With LDA, we obtain for the (001) surface plane of ordered Zr₀.₅Ti₀.₅O₂ [P2/c] (7.7 Å slab) an E_vac − E_VBM of 6.51 eV.
With PBE, we obtain for the (010) surface plane of BiSb₃Se₂Te₄ [Cm] (6.3 Å slab) an E_vac − E_VBM of 4.46 eV.
With LDA, we obtain for a sheet of BiSbSeTe2 [R3m] (3 layers) (remark: doubtful) an E_vac − E_VBM of 5.13 eV.
Calculations on the (001) surface of rock-salt BaO [Fm-3m] (11.0 Å film) with LDA yield an E_vac − E_VBM of 3.42 eV. In experiments on BaO (Fm-3m), the ionisation energy is 5 eV (photoemission threshold).
With PBEsol, we obtain for the (010) surface plane of ordered Cd₀.₇₅Hg₀.₂₅Te [Cm] (9.2 Å slab) an E_vac − E_VBM of 5.30 eV.
With PBE, we obtain for the (010) surface of Al3P2As [Imm2] (17.6 Å film) an E_vac − E_VBM of 5.37 eV.
Calculations on an isolated sheet of ordered CrCl₁.₅Br₁.₅ [R3] (1 ML) with LDA (remark: doubtful) yield an E_vac − E_VBM of 6.26 eV.
With r2SCAN+D3(BJ), we obtain for an isolated sheet of SeTeW [R3m] (4-layer-thick film) (remark: doubtful: the smearing may have much effect on the result) an E_vac − E_VBM of 3.30 eV.
Calculations on the (001) surface plane of trirutile magnesium tantalate (13.8 Å slab) with PBEsol yield an E_vac − E_VBM of 7.43 eV.
Calculations on the (112̄0) surface plane of wurtzite aluminum antimonide [P6₃mc] (13.0 Å slab) with HSE06@PBE yield an E_vac − E_VBM of 5.20 eV. Experimentally, AlSb (F-43m) has an ionisation energy of 5.2 eV.
Calculations on the (001) surface plane of baddeleyite-type hafnium oxide (5.2 Å slab) with PBEsol (remark: doubtful: the cells may differ in a second way, such as a distortion that only some of them made, so their differences needn't come from the stated change) yield an E_vac − E_VBM of 7.18 eV.
Calculations on the (100) surface of In5P3As2 [I-4m2] (4.2 Å film) with PBE+D3(BJ) yield an E_vac − E_VBM of 5.30 eV.